Simulation summary

Ag3Cu [P4/mmm]
functional: r2SCAN meta-GGA
heat of formation: 0.07 eV atom⁻¹

TiIrAl5 [P4/mmm], point defect Va_Al^0 (12-fold site), 28-atom simulation cell
functional: GGA-PBEsol
density of states within about 0.4 eV of the Fermi energy: 0.419 states/eV per atom

TiHf5NbC7 [Cm], point defect Va_C^0 (site 5 of 7), 42-atom cell, chemical potentials of the pure elements
functional: r2SCAN+D3(BJ)
remark: doubtful: it includes the strain energy of another functional's geometry
energy of formation: 1.58 eV

(100) HfZr2N surface [Cmc21], 4.8-Å-thick slab
functional: r2SCAN meta-GGA
density of states within about 0.2 eV of the Fermi energy: 0.909 states/eV per atom

ordered Hg0.5Mg0.5Te [R3m], point defect Hg_Te^0 (next to 1 Hg and 3 Mg), 28-atom cell, chemical potentials of the pure elements
functional: DFT-LDA
energy of formation: 2.56 eV

(110) ZnO surface [I4/m], 11.6-Å-thick slab
functional: HSE06 hybrid DFT
calculated energy gap: 3.04 eV
measured: ZnO (phase not stated): band gap 3.4 eV (intrinsic, undoped)

(10-10) Sc4Ru3Ga surface [R-3m], 5.2-Å-thick slab
functional: HSEsol
vacuum work function: 3.56 eV

PtCu3 [Pm-3m], point defect Co_Pt, 1/8 substitution
functional: HSE06 hybrid DFT
remark: doubtful
M_tot per cell: 1.982 μ_B

(110) Sr2MgBi2 surface [Cmc21], 9.4-Å-thick slab
functional: GGA-PBEsol
conduction band minimum below the vacuum level: 2.58 eV

(10-11) Pd2AuSn4 surface [R-3m], 3.7-Å-thick slab
functional: GGA-PBEsol
surface energy σ: 0.76 J/m²

(010) Ca2MnBiO6 surface [C2/m], 11.1-Å-thick slab
functional: DFT-LDA
remark: not the ground state
density of states within about 0.2 eV of the Fermi energy: 0.273 states/eV per atom
spin polarisation near the Fermi level: 57.16 %
highest spin moment of any atom: 2.889 μ_B

(100) HfNi7As2 surface [I4/mmm], 3.7-Å-thick slab
functional: r2SCAN meta-GGA
vacuum work function: 4.39 eV

TaNb3N4O4 [C2]
functional: r2SCAN meta-GGA
directionally averaged hole effective mass (harmonic mean): 0.539 m0
Hill shear modulus: 66.33 GPa
Hill-averaged Young's modulus: 179.5 GPa
formation energy referenced to the I41md phases of TaNO and NbNO: 0.101 meV atom⁻¹
Poisson's ratio from the Hill-averaged bulk and shear moduli: 0.353
polycrystalline longitudinal sound velocity: 6.925 km/s

Cu3Sn [P63/mmc], point defect Pt_Sn, 1/6 substitution
functional: GGA-PBEsol
remark: doubtful
ΔE_sub: -0.18 eV

In2PSb [C2], (100) surface, 4.4 Å film
functional: r2SCAN+D3(BJ)-ATM+SOC
conduction band minimum below the vacuum level: 3.55 eV

CuCoS2 [R-3m], (11-20) surface, 11.6 Å film
functional: r2SCAN+rVV10
surface energy σ: 1.02 J/m²